DFT results

At the the study of doping limits (r2SCAN, against HSE06's band edges) level, rhombohedral SrZrN2 (space group R-3m) shows an n-type doping limit below the conduction band minimum of -1.20 eV and a VBM-referenced Fermi energy at the hole-doping limit of 0.66 eV.
According to the study of doping limits (r2SCAN, against HSE06's band edges), Zn3Al2Te6 (space group R3) has an n-type doping limit below the conduction band minimum of 1.05 eV and a VBM-referenced Fermi energy at the hole-doping limit of 0.42 eV.
According to the study of doping limits (r2SCAN, against HSE06's band edges), tetragonal Ag2GaBO4 (space group I-4) has an n-type doping limit below the conduction band minimum of 0.53 eV and a VBM-referenced Fermi energy at the hole-doping limit of 0.08 eV.
At the the study of doping limits (r2SCAN, against HSE06's band edges) level, AgHg2AlTe4 (space group Pmn21) shows an n-type doping limit below the conduction band minimum of 0.06 eV, a VBM-referenced Fermi energy at the hole-doping limit of 0.21 eV and a min(n-type doping limit below CBM, p-type doping limit above VBM) of 0.06 eV.
At the the study of doping limits (r2SCAN, against HSE06's band edges) level, gallium nitride (GaN) shows an n-type doping limit below the conduction band minimum of -1.21 eV and a VBM-referenced Fermi energy at the hole-doping limit of 0.15 eV.
At the the study of doping limits (r2SCAN+rVV10, against HSE06's band edges) level, orthorhombic CsLuCdTe3 (space group Cmcm) shows an n-type doping limit below the conduction band minimum of 0.47 eV, a VBM-referenced Fermi energy at the hole-doping limit of -0.33 eV and a min(n-type doping limit below CBM, p-type doping limit above VBM) of -0.33 eV.
At the the study of doping limits (r2SCAN, against HSE06's band edges) level, trigonal Hf2(CN2)N2 (space group P-3m1) shows an n-type doping limit below the conduction band minimum of 0.564 eV and a VBM-referenced Fermi energy at the hole-doping limit of 0.70 eV.
At the the study of doping limits (r2SCAN, against HSE06's band edges) level, Cu2BeCl4 (space group I-42m) shows an n-type doping limit below the conduction band minimum of 2.95 eV and a VBM-referenced Fermi energy at the hole-doping limit of -0.18 eV.
At the the study of doping limits (r2SCAN+rVV10, against HSE06's band edges) level, orthorhombic AgGaTeSe (space group I2_12_12_1) shows an n-type doping limit below the conduction band minimum of 0.45 eV, a VBM-referenced Fermi energy at the hole-doping limit of -0.07 eV and a min(n-type doping limit below CBM, p-type doping limit above VBM) of -0.07 eV.
According to the study of doping limits (r2SCAN+rVV10, against HSE06's band edges), orthorhombic CsTm2Cu3Se5 (space group Cmcm) has an n-type doping limit below the conduction band minimum of 1.44 eV, a VBM-referenced Fermi energy at the hole-doping limit of 0.00 eV and a min(n-type doping limit below CBM, p-type doping limit above VBM) of 0.00 eV.
At the the study of doping limits (r2SCAN, against HSE06's band edges) level, monoclinic Ba2Sn3S8 (space group C2/m) shows an n-type doping limit below the conduction band minimum of -0.16 eV.
At the the study of doping limits (r2SCAN+rVV10, against HSE06's band edges) level, rhombohedral bismuth telluride (Bi2Te3) (space group R-3m) shows an n-type doping limit below the conduction band minimum of -0.017 eV and a VBM-referenced Fermi energy at the hole-doping limit of -0.15 eV.